Computed values

[r2SCAN] PdInGa5 (space group P4/mmm, no. 123): V/N = 19 Å³/atom
[r2SCAN] Pt4GaBi5 (space group C2/m, no. 12): V/N = 25 Å³/atom
[r2SCAN+rVV10] Cu3P4S3I3 (space group Pnma, no. 62): V/N = 26 Å³/atom
[r2SCAN] Sr2NiIrGa4 (space group Amm2): V/N = 21 Å³/atom